First-principles data

When an O atom (bonded to 2 Ga and 2 Zn at 1.89 to 2.08 Å) in low-density a-InGaZnO<sub>4</sub> (ρ = 4.75 g/cm³) (defect-free, melt-quenched sample 7) is calculated with r²SCAN (remark: such values missed their lab check; a learned potential made the glass), the electric quadrupole coupling constant C_Q of the O-17 nucleus is -2.97 MHz and the electric-field-gradient (EFG) asymmetry η is 0.50.